Computed values

With r2SCAN meta-GGA, we obtain for the (2 1 1) cubic Fe₃Ge surface (Pm3̄m) an electron work function of 4.5 eV.

With r2SCAN meta-GGA, we obtain for trigonal MgCo₈Ru₃ (P3̄m1) a mass density of 9.05 g/cc, an energy above the convex hull of competing phases of 226 meV atom⁻¹, an atomization energy per atom of 4.66 eV/atom and a DOS at the Fermi level of 1.01 per eV per atom.